Calculated properties

a-SiO2 slab with 4.1 surface OH per nm², reaction O-H* + AlMe2(OiPr) → O-AlMe(OiPr)* + CH4 (AlMe2(OiPr) = isopropoxodimethylaluminium) at a full inhibitor layer of (dimethylamino)trimethylsilane (bound by SiMe3(NMe2) + H* → SiC3H9* + C2H7N; 2.8 per nm²), less one molecule per cell,, 1.45 nm² cell, gas at 10 Pa by transition-state theory on rev-vdW-DF2//r²SCAN+rVV10 (remark: not checked against measurements; an unconfirmed saddle; one patch of a glass that a learned potential made; the separated products may be too high; the slab has a lower form; with estimated vibrations) -> log10 of the net rate per site in s⁻¹, ignoring competing reactions (150 °C) 0.3, log10 of the net rate per site in s⁻¹, ignoring competing reactions (250 °C) -0.3, log10 of the net rate per site in s⁻¹, ignoring competing reactions (350 °C) -0.7